When Ca2NiCoN2 (P42/mnm) is calculated with r2SCAN meta-GGA, the average volume per atom is 14.7 Å³ per atom.
We ran r2SCAN+rVV10 on Ga<sub>4</sub>Sb<sub>3</sub>As (I-42m) and found that its average volume per atom is 26.9 Å³ per atom.
We ran r2SCAN meta-GGA on intermetallic Y<sub>3</sub>PtAg<sub>2</sub> (P-3m1) and found that its average volume per atom is 22.7 Å³ per atom.
We ran r2SCAN+rVV10 on Ba<sub>2</sub>PBr (R-3m) and found that its average volume per atom is 36.9 Å³ per atom.
When Nb5Ge (Cmmm) is calculated with BEEF-vdW, the average volume per atom is 17.7 Å³ per atom.
When Co2GaSn (Fm-3m) is calculated with r2SCAN meta-GGA, the average volume per atom is 13.4 Å³ per atom.
We ran r2SCAN meta-GGA on Ca3V2O8 (C2/c) and found that its average volume per atom is 12.6 Å³ per atom.
We ran r2SCAN+U on SrY7Cr8Te8O48 (P-1) and found that its average volume per atom is 12.4 Å³ per atom.
We ran r2SCAN meta-GGA on Al<sub>8</sub>SbAs<sub>7</sub> (F-43m) and found that its average volume per atom is 23.7 Å³ per atom.
When intermetallic Mn<sub>3</sub>Pd<sub>7</sub> (Cmmm) is calculated with r2SCAN meta-GGA, the average volume per atom is 14.8 Å³ per atom.
When LiCuF4 (I4/mcm) is calculated with r2SCAN+U, the average volume per atom is 10.4 Å³ per atom.
When the sodium hafnium nitride NaHf<sub>5</sub>N<sub>6</sub> (C2/m) is calculated with r2SCAN meta-GGA, the average volume per atom is 11.6 Å³ per atom.
When intermetallic MnFeAl<sub>4</sub> (Cmmm) (no spin) is calculated with r2SCAN meta-GGA, the average volume per atom is 12.7 Å³ per atom.
We ran r2SCAN+rVV10 on Ba<sub>2</sub>GeAs<sub>2</sub> (P2<sub>1</sub>/c) and found that its average volume per atom is 31.2 Å³ per atom.
When the hafnium titanium boride Hf<sub>44</sub>TiB<sub>90</sub> (Cmmm) is calculated with r2SCAN meta-GGA, the average volume per atom is 9.8 Å³ per atom.
We ran r2SCAN meta-GGA on the beryllium cadmium tin arsenide BeCdSn<sub>2</sub>As<sub>4</sub> (I-42m) and found that its average volume per atom is 25.0 Å³ per atom.